{"compound": "Al4CoSr", "space_group": "Pmma, no. 51", "system": "(102) surface, spin polarisation off", "method": "r²SCAN", "work function [eV]": 3.49}
{"compound": "LaNi4Si", "space_group": "Cmmm, no. 65", "system": "(131) surface, spin polarisation off", "method": "LDA", "work function [eV]": 4.04}
{"compound": "La3Si", "space_group": "P42/n", "system": "(111) surface", "method": "GGA-PBEsol", "work function [eV]": 2.88}
{"compound": "Co3GeSn5", "space_group": "C2/m, no. 12", "system": "(10-1) surface", "method": "r²SCAN", "work function [eV]": 4.43}
{"compound": "Sb2Sn4Zr3", "space_group": "C2, no. 5", "system": "(201) surface", "method": "r²SCAN", "work function [eV]": 4.13}
{"compound": "O6Rh2W", "space_group": "P42/mnm, no. 136", "system": "(100) surface", "method": "r²SCAN", "work function [eV]": 6.01}
{"compound": "N4O2Ti9", "space_group": "P-3c1, no. 165", "system": "(01-13) surface", "method": "r²SCAN", "work function [eV]": 3.16}
{"compound": "sudburyite (PdSb)", "system": "(10-10) surface", "method": "r2SCAN+rVV10", "work function [eV]": 4.73}
{"compound": "CNb3", "space_group": "Pmmn, no. 59", "system": "(210) surface", "method": "r²SCAN", "work function [eV]": 3.94}
{"compound": "BaGa2Mg5", "space_group": "Immm, no. 71", "system": "(121) surface", "method": "r²SCAN", "work function [eV]": 3.50}
{"compound": "Ge2MnPd3", "space_group": "Pnma, no. 62", "system": "(011) surface", "method": "r²SCAN", "work function [eV]": 4.16}
{"compound": "Mo3W", "space_group": "Fm-3m, no. 225", "system": "(210) surface", "method": "r²SCAN", "work function [eV]": 4.14}
{"compound": "Pt5GaP", "space_group": "P4/mmm", "system": "(001) surface", "method": "r²SCAN", "work function [eV]": 5.62}
{"compound": "MgN5Ti4", "space_group": "I4/m, no. 87", "system": "(310) surface", "method": "r²SCAN", "work function [eV]": 2.74}
{"compound": "CeRhZn2", "space_group": "Cmcm", "system": "(112) surface", "method": "r²SCAN", "work function [eV]": 3.50}
{"compound": "LaIr", "space_group": "Cmcm", "system": "(111) surface", "method": "r²SCAN", "work function [eV]": 3.45}
{"compound": "Eu", "space_group": "Cmme, no. 67", "system": "(011) surface", "experimental value": "Eu (bcc, Im-3m): work function 2.5 eV", "method": "r2SCAN+rVV10", "work function [eV]": 2.63}
{"compound": "AlTa", "space_group": "Cmmm, no. 65", "system": "(110) surface", "method": "r²SCAN", "work function [eV]": 3.78}
{"compound": "Heusler MnNi2Sn", "system": "(111) surface", "method": "r²SCAN", "work function [eV]": 3.83}
{"compound": "NiAs-type BiPt", "system": "(10-10) surface", "method": "r²SCAN", "work function [eV]": 4.16}
{"compound": "Hf2Si", "space_group": "I4/mcm, no. 140", "system": "(211) surface", "method": "GGA-PBEsol", "work function [eV]": 4.21}
{"compound": "Ag2Mg3", "space_group": "R-3m, no. 166", "system": "(0001) surface", "method": "r²SCAN", "work function [eV]": 3.50}
{"compound": "Ta6W", "space_group": "R-3", "system": "(11-20) surface", "method": "GGA-PBEsol", "work function [eV]": 4.25}
{"compound": "BaCu2Zn3", "space_group": "P6/mmm, no. 191", "system": "(10-10) surface", "method": "r2SCAN+rVV10", "work function [eV]": 2.15}